With hybrid DFT (HSE06), we obtain for Si on In's site next to a vacancy of Ga in CuAu-I ordered InGaAs2 in P-4m2 (an ordered alloy) (remark: Si_In–v_Ga(0) may not be converged; Si_In–v_Ga can rearrange into a lower defect) a total magnetization for charge state q = 0 of 0 Bohr magnetons.
Calculations on a missing Cs atom in cubic perovskite cesium calcium fluoride in Pm$\bar{3}$m, No. 221 (under the most favorable growth conditions for the defect) with r2SCAN with HSE06 band edges (remark: further charges may be stable) yield a ΔH$_{f}$ (E$_{F}$ = E$_{VBM}$ + E$_{g}$/2) of -1.07 eV.
Calculations on the (110) surface of Pd3 Ti2 in Cmcm, No. 63 (terminated by Pd over Ti) with DFT (r2SCAN) yield a vertical relaxation of surface palladium (negative towards the centre of the slab) of -0.28 Å.
With r2SCAN with HSE06 band edges, we obtain for O at the Sb position in half-Heusler niobium iron antimonide (remark: further charges may be stable) a transition level ε(−1/−3) measured from the VBM of 1.02 eV and a transition level ε(−1/−3) measured down from the CBM of 0.24 eV.
Calculations on Si vacancy in Tl2SiS3 in P-1 (in the growth that favours it most) with r2SCAN+rVV10 with HSE06 band edges yield a formation energy in the +2 charge state with the Fermi level at the valence band maximum of 0.13 eV, a formation energy in the +1 charge state with the Fermi level at the valence band maximum of 0.43 eV, a formation energy in the 0 charge state with the Fermi level at the valence band maximum of 0.76 eV, a formation energy in the -1 charge state with the Fermi level at the valence band maximum of 2.53 eV, a formation energy in the -2 charge state with the Fermi level at the valence band maximum of 3.41 eV and a formation energy in the -4 charge state with the Fermi level at the valence band maximum of 6.71 eV.
With r2SCAN with HSE06 band edges, we obtain for Mg at the Zn position in zinc diselenite in Pbcn, No. 60 (reservoirs: phases into which the host would decompose) a ΔH$_{f}$ (E$_{F}$ = E$_{VBM}$ + E$_{g}$/2) of -0.08 eV.
With r2SCAN+rVV10, we obtain for terbium monobromide in R$\bar{3}$m, No. 166 (remark: 4f levels left out) a theoretical band gap energy E$_{g}$ of the free-standing monolayer of 0.00 eV.
With r2SCAN+U+rVV10, we obtain for the (11$\bar{2}$0) surface of rubidium nickel tribromide in P6$_{3}$/mmc, No. 194 (terminated by Br over RbNiBr) a local magnetic moment of the topmost Ni atoms of 1.63 Bohr magnetons.
With r2SCAN+rVV10, we obtain for a random alloy of Cd0.625Sn0.375Se in P63mc (remark: The cell didn't keep the structure that is given, since its atoms moved up to 2.0 Å from their sites and it was strained by 6%, so its values are those of a distorted form) a heat of formation of -0.53 eV atom⁻¹.
With r2SCAN+rVV10 with HSE06 band edges, we obtain for F at the S position in Bi2 S1 Se2 in R3m, No. 160 (under the most favorable growth conditions for the defect) a formation energy in the +1 charge state with the Fermi level at the valence band maximum of -0.38 eV and a formation energy in the 0 charge state with the Fermi level at the valence band maximum of 0.72 eV.
With DFT (r2SCAN), we obtain for the (10$\bar{1}$2) surface of Bi1 O6 Ru1 Sc1 in P$\bar{3}$1c, No. 163 (terminated by 2 O over O) a vertical relaxation of surface oxygen (negative towards the centre of the slab) of -0.08 Å.
With r2SCAN+U, we obtain for a neutral missing Mo atom in Mo1 O3 Y1 in Pnma, No. 62 (molybdenum chemical potential at its upper limit) a total moment difference (final − initial) of 0.0 Bohr magnetons.
Calculations on a missing F atom in Ba2 F10 Mg3 in C2/m, No. 12 (4i position, fractional coordinates 0.26, 0, 0.72) with hybrid DFT (HSE06) yield a transition level ε(+1/0) measured from the VBM of 7.39 eV, a transition level ε(+1/0) measured down from the CBM of 2.10 eV, a transition level ε(0/−1) measured from the VBM of 8.31 eV and a transition level ε(0/−1) measured down from the CBM of 1.17 eV.
Calculations on As at the Si position in Mg2 P4 Si1 Sn1 in I$\bar{4}$, No. 82 with r2SCAN with HSE06 band edges yield a 0–0 transition energy for hole capture starting from charge state 0 of 1.59 eV, a Franck–Condon shift for hole capture at charge 0 of 0.24 eV, an average phonon energy ⟨ħω⟩ for hole trapping at a defect of charge 0 of 36 meV, a lower-bound Huang-Rhys factor for capture of a hole by the defect with charge 0 of 6.5, a ΔE$_{b}$ (classical, nonradiative hole capture, q = 0) of 1.94 eV and a free-to-bound emission peak (radiative hole capture, initial q = 0) of 1.36 eV.
Calculations on SnS2 in P-3m1 with hybrid DFT (HSE06) yield a theoretical band gap energy E$_{g}$ of the free-standing monolayer of 2.46 eV.
Calculations on the (110) surface of V3Fe in Pm-3n (ending in V over Fe and, on the other side, ending in V over V and Fe) with DFT (r2SCAN) yield an average surface energy of the two slab faces of 3.11 J/m² and a mean tensile surface stress averaged over in-plane directions of 0.8 N/m.
With hybrid DFT (HSE06), we obtain for S on O's site next to Zr on Ga's site in beta-Ga2O3 in C2/m a complex binding energy for $\mathrm{S_{O}}^{+2}$ + $\mathrm{Zr_{Ga}}^{+1}$ → ($\mathrm{S_{O}}$-$\mathrm{Zr_{Ga}}$)$^{+3}$ (isolated defects minus complex) of -1.08 eV and a complex binding energy for $\mathrm{S_{O}}^{0}$ + $\mathrm{Zr_{Ga}}^{+1}$ → ($\mathrm{S_{O}}$-$\mathrm{Zr_{Ga}}$)$^{+1}$ (isolated defects minus complex) of -0.56 eV.
Calculations on the (101) surface of Ca11 O18 S1 Si4 in I4/mmm, No. 139 (terminated by CaS over Ca and, on the other side, terminated by Ca over 2 O) with DFT (r2SCAN) yield an average surface energy of the two slab faces of 1.13 J/m², an energy of filled surface states above the top of the valence band of 0.51 eV, a lowest empty surface level below the bottom of the conduction band of 0.73 eV and a mean tensile surface stress averaged over in-plane directions of 0.1 N/m.
With DFT (r2SCAN), we obtain for the (101) surface of Ca1 Ge2 Rh2 in I4/mmm, No. 139 (terminated by Ca over Rh and, on the other side, terminated by Rh over Ge) an average surface energy of the two slab faces of 1.58 J/m² and a mean tensile surface stress averaged over in-plane directions of 0.6 N/m.
With r2SCAN+rVV10 with HSE06 band edges, we obtain for Br at the Se position in cristobalite-like germanium diselenide in I$\bar{4}$2d, No. 122 (under the most favorable growth conditions for the defect) (remark: further charges may be stable) a ΔH$_{f}$ (E$_{F}$ = E$_{VBM}$ + E$_{g}$/2) of 1.23 eV.
Calculations on the (100) surface of B10 Ni1 Th2 in Pbam, No. 55 (terminated by B over Ni) with DFT (r2SCAN) yield a work function φ of 4.73 eV.
Calculations on Si at the Al position adjacent to Zr at the Al position in alpha-aluminum oxide with hybrid DFT (HSE06) (remark: some electrons of Si_Al–Zr_Al(-4) may be the host's own) yield a total magnetization for charge state q = -4 of 0 Bohr magnetons.
With DFT (r2SCAN), we obtain for a neutral O vacancy in Sr2DyNbO6 in P21/c (site 4e at 0.18 0.02 0.27, O-rich) a ΔE$_{f}$ of 6.87 eV.
With DD-RSH-CAM, we obtain for a missing O atom in C-type scandia an emission bandwidth at 300 K for hole capture by a center of charge +1 of 0.71 eV.
With r2SCAN+rVV10 with HSE06 band edges, we obtain for Te vacancy in AgMg2AlTe4 in I-42m (in the growth that favours it most) a ΔH$_{f}$ (E$_{F}$ = E$_{VBM}$ + E$_{g}$/2) of 2.65 eV.
With r2SCAN+rVV10, we obtain for the (001) surface of C$_{14}$H$_{14}$Cl$_{2}$N$_{4}$Pb in P2/c, No. 13 (terminated by Cl (out of CCl) over H, Pb, C, NH, CCl and H, from the bulk band edges) an ionization potential of 6.39 eV.
With hybrid DFT (HSE06), we obtain for the (001) surface of F4 K1 Pr1 in Pnma, No. 62 (terminated by K over F, from the bulk band edges) (remark: 4f levels left out) an E$_{vac}$ − E$_{CBM}$ of -1.20 eV.
With DFT (r2SCAN), we obtain for the (010) surface of Al3 Cu1 Y3 in C2/m, No. 12 (terminated by Al3 Cu1 Y3 over Al3 Cu1 Y3) a work function φ of 3.61 eV.
Calculations on the (010) surface of BaTiO3 in C2221 (ending in 2 O over Ba2Ti2O2, from the bulk band edges) with DFT (r2SCAN) yield an E$_{vac}$ − E$_{CBM}$ of 2.44 eV. Experimentally, BaTiO3 (phase not stated) has an electron affinity of 3.82 eV (conduction band minimum relative to vacuum).
Calculations on substitutional Ga in diamond-cubic germanium with DD-RSH-CAM yield a transition level ε(0/−1) measured from the VBM of 0.01 eV and a transition level ε(0/−1) measured down from the CBM of 0.68 eV. When Ge (diamond, Fd-3m) is measured, the defect level above the valence band is 0.011 eV (for Ga, acceptor) and the defect level above the valence band is 0.0108 eV (for Ga, acceptor).
Calculations on N at the O position adjacent to Sc at the Mg position in magnesia in Fm$\bar{3}$m, No. 225 with hybrid DFT (HSE06) yield a complex binding energy for $\mathrm{N_{O}}^{+1}$ + $\mathrm{Sc_{Mg}}^{+1}$ → ($\mathrm{N_{O}}$-$\mathrm{Sc_{Mg}}$)$^{+2}$ (isolated defects minus complex) of -0.59 eV, a complex binding energy for $\mathrm{N_{O}}^{0}$ + $\mathrm{Sc_{Mg}}^{+1}$ → ($\mathrm{N_{O}}$-$\mathrm{Sc_{Mg}}$)$^{+1}$ (isolated defects minus complex) of 0.07 eV and a complex binding energy for $\mathrm{N_{O}}^{-1}$ + $\mathrm{Sc_{Mg}}^{+1}$ → ($\mathrm{N_{O}}$-$\mathrm{Sc_{Mg}}$)$^{0}$ (isolated defects minus complex) of 1.00 eV.
Calculations on the (11$\bar{2}$0) surface of potassium hexahydroxoplumbate(IV) in R$\bar{3}$, No. 148 (terminated by a half layer of H over O, a half layer of H and O, from the bulk band edges) with hybrid DFT (HSE06) yield an E$_{vac}$ − E$_{CBM}$ of 3.69 eV.